Computed values

compound & symmetry & theory & volume [Å³ per atom] \\
\hline
orthorhombic GaTi$_3$B$_2$ & Pmmm & r²SCAN & 12 \\